First-principles data

* B-ditantalum pentoxide, biaxial ε∥ = -1%, (100) plane: evGW@r²SCAN computed E_gap 5.23 eV [experimental value: unstrained Ta2O5 (phase not stated): band gap 4.2 eV (300 K)]
* Co2O in Pnnm: MS0 (remark: doubtful: the cell isn't fully relaxed) electronic DOS in a window of about ±0.4 eV centered on the Fermi energy 0.647 states/eV per atom, spin polarisation near the Fermi level -80.47 %, largest atomic spin magnetic moment 2.112 Bohr magnetons
* PbRb₂Br₄ in #12: mTASK (remark: doubtful) conduction-band effective mass 0.79 m0
* ScAl6GaAs8 in P3m1: PET-MAD-S 1.6 (machine-learned potential) formation enthalpy -0.63 eV/atom
* CSi5 in P-3m1: GGA-PBEsol volume per atom 17.7 A^3/atom
* Ca2AuGaSe4 in I-42m: PET-MAD-S 1.6 (machine-learned potential) (remark: without LO-TO splitting) ω_max(Γ) 232 cm^-1
* AlLuZnSeTe₃ in #1: HSE06 hybrid DFT computed E_gap 1.74 eV
* Na2ScBiSe2S2 in P2/m, +1.5% biaxial strain in the (001) plane: r2SCAN meta-GGA directional harmonic mean hole mass ⟨1/mh*⟩⁻¹ 0.439 m0, median optical transition energy E_med 4.516 eV, energy relative to the unstrained structure 3.561 meV per atom, mean in-plane stress (negative in compression) 1.592 GPa